- rhombohedral MgCdTe2 [No. 160], uniaxial strain ε = -1% along [0001]: HSE06 hybrid DFT cell parameter a 4.621 Å, c-axis length 22.29 Å, theoretical density 4.738 g/cm3, mean nearest-neighbour (NN) spacing 2.802 Å, min. Te–1NN distance 2.786 Å, longest Te bond length in the first coordination shell 2.834 Å
- triclinic BeZnSn2Sb3P [No. 1]: SG4 (remark: doubtful: it includes the strain energy of another functional's geometry) formation enthalpy 0.0 eV atom⁻¹
- Hf2GaN [P63/mmc]: PET-OMat-S (machine-learned potential) arithmetic mean of the Voigt and Reuss shear moduli 94.31 GPa, polycrystalline Young's modulus (Hill) 235.0 GPa, C11 271.4 GPa, C12 84.58 GPa, C13 107.1 GPa, C33 246.1 GPa
- cubic AgSn2 [No. 225], +1.6% (111) biaxial strain, out-of-plane dimension fixed: HSE06 hybrid DFT lowest Γ-point phonon frequency excluding acoustic modes (imaginary reported as negative) 73.84 cm-1
- triclinic ZnTlAlSe3Te [No. 1]: r2SCAN meta-GGA V/N 28 Å3/atom
- monoclinic GaAlS2Se [No. 8], biaxial ε∥ = +0.5%, (100) plane: HSE06 hybrid DFT calculated Eg (direct) 3.066 eV, elastic strain energy 0.315 meV/atom, mean in-plane stress σ∥ (positive = tensile) 0.426 GPa
- monoclinic Cd3HgZn2Te6 [No. 8], biaxial ε∥ = +1%, (100) plane: r2SCAN meta-GGA V/N 33 Å3/atom
- tetragonal Al3AsSb2 [No. 115]: r2SCAN meta-GGA me* 0.21 m_0